| formula | symmetry | theory | remark | formation energy [eV per atom] |
|---|---|---|---|---|
| TaTi2S2Se4 | P3m1 | SevenNet-l3i5 (machine-learned potential) | doubtful: it includes the strain energy of another functional's geometry | -1.03 |
| hexagonal CaPdAs | P-6m2, hexagonal | r²SCAN | - | -1.06 |
| monoclinic Ir2NiAg3 | C2/m, monoclinic | HSE | - | 0.42 |
| tetragonal Pt4AuZn3 | I4/mmm, tetragonal | rev-vdW-DF2 | doubtful: it includes the strain energy of another functional's geometry | -0.40 |
| orthorhombic Al2B3As3Sb2 | Imm2, orthorhombic | SCAN+rVV10 | doubtful: it includes the strain energy of another functional's geometry | 0.14 |
| trigonal AuIn2SnBi | P3m1, trigonal | LDA | - | -0.05 |
| monoclinic Ga6As3Sb2Bi | C2/m, monoclinic | GGA-PBEsol | - | -0.01 |
| hexagonal Hf4ZnGaN2 | P-6m2, hexagonal | BEEF-vdW | doubtful: it includes the strain energy of another functional's geometry | -1.00 |
| tetragonal MgAu5Ag2 | I4/mmm, tetragonal | MS-B86bl | doubtful: it includes the strain energy of another functional's geometry | -0.26 |
| tetragonal CsRbK2Ca4As4 | I4mm, tetragonal | r²SCAN | - | -1.04 |
| hexagonal ErTi3N4 | P63/mmc, hexagonal | GGA-PBEsol | - | -1.84 |
| hexagonal Nb3Cr | P63/mmc, hexagonal | HSE | - | 0.38 |